Simulation summary

Task: estimate the PBEsol result for the band of the Si-O stretch of O bonded to Hf and Si (mixed with the Hf-O stretch of O bonded to Hf and Si; the higher in wavenumber of 2 such; one mode per cell) at the reacting site after the step Hf-O-H* + SiMe3(NMe2) → Hf-O-SiMe3* + HNMe2 (earlier: HfCl4 binds at O-H and loses Cl as HCl, then H2O replaces the grafted group's Cl with OH, releasing HCl (three times)) on (101) surface of α-cristobalite SiO2 with 4.9 Q³ silanols/nm² (in-plane cell area of 1.6 nm²) (remark: such values missed their lab check in r2SCAN+rVV10; another conformer than in r2SCAN+rVV10; the product may have lower forms).
Answer: ν̃_harm 1040 cm^-1